Simulation summary

| Crystal | Method | Remark | Result |
|---|---|---|---|
| O-site vacancy in amorphous quaternary Al–Sn–Zn–O, Al:Sn:Zn = 1:2:4 | HSE06 (relaxed in HSE06) | a learned potential made the glass; not checked against measurements; the RPA puts such levels lower in energy | standard deviation over sites of the transition level (+2/0) 0.32 eV; standard deviation over sites of the transition level (+2/0, after any downhill hop at each charge) 0.26 eV; standard deviation over sites of the transition level (+2/0, with both charges kept at one site) 0.33 eV |
| amorphous indium aluminum oxide (In:Al = 2:1 in atomic ratio) with interstitial hydrogen | HSE06 (relaxed in HSE06) | a learned potential made the glass; not checked against measurements; the RPA puts such levels lower in energy; some of its traps are shallow in r2SCAN, and may ionise in a larger cell | standard deviation over sites of the transition level (+1/-1) 0.23 eV; standard deviation over sites of the transition level (+1/-1, after any downhill hop at each charge) 0.22 eV |
| Cl_O defect in a-In-Ga-O (In/Ga = 1/5) | HSE06 | a learned potential made the glass; not checked against measurements; some of its traps are shallow in r2SCAN, and may ionise in a larger cell | standard deviation over sites of the transition level (+1/-1) 0.34 eV |
| O-site vacancy in 2:1 Sn:Zn amorphous oxide (cation atomic ratio) | HISS | a learned potential made the glass; not checked against measurements; some of its traps are shallow in r2SCAN, and may ionise in a larger cell | standard deviation over sites of the transition level (+2/0) 0.49 eV; standard deviation over sites of the transition level (+2/0, after any downhill hop at each charge) 0.49 eV; standard deviation over sites of the transition level (+2/0, with both charges kept at one site) 0.31 eV |
| amorphous gallium tin oxide (Ga:Sn = 1:1 in atomic ratio) with interstitial hydrogen | HSE06 | a learned potential made the glass; not checked against measurements; the RPA puts such levels lower in energy; some of its traps are shallow in r2SCAN, and may ionise in a larger cell | standard deviation over sites of the transition level (+1/-1) 0.18 eV; standard deviation over sites of the transition level (+1/-1, after any downhill hop at each charge) 0.18 eV |
| an O vacancy holding one H in amorphous In-Hf-Zn oxide (In:Hf:Zn = 3:1:2) | DD-PBE0 | a learned potential made the glass; not checked against measurements; some of its traps are shallow in r2SCAN, and may ionise in a larger cell; at some sites another trap is over 1 eV lower | standard deviation over sites of the transition level (+1/-1) 0.36 eV; standard deviation over sites of the transition level (+1/-1, after any downhill hop at each charge) 0.31 eV |